Calculated properties

Sn$_2$In$_2$Ag$_5$ (P$\bar{1}$, no. 2), (001) surface plane, 11.2 Å thin film by HISS → vacuum work function 4.04 eV
W2S3Te (Cm), sheet, 3 layers by r²SCAN+D3(BJ)-ATM+SOC (remark: doubtful) → vacuum work function 5.79 eV
SnCoGe (F-43m), (110) surface, 10.4 Å film by DFT-HSE06 → vacuum work function 4.60 eV
Al$_6$Ni$_5$Pt (Cmmm, no. 65), (010) surface plane, 6.2 Å thin film by DFT-r2SCAN → vacuum work function 4.79 eV
SrCaAg2 (P4/mmm), (110) surface, 10.6 Å film by DFT (LDA) → vacuum work function 2.08 eV
In$_5$Ag (P4/mmm, no. 123), (110) surface plane, 4.6 Å thin film by rMS-RPBEl → vacuum work function 3.92 eV
BaFeCoP2 (I-4m2), (100) surface, 3.7 Å film by DFT-r2SCAN (remark: doubtful) → vacuum work function 4.16 eV
titanium monosilicide (Cmmm, no. 65), (100) surface plane, 16.2 Å thin film by DFT-PBEsol → vacuum work function 3.88 eV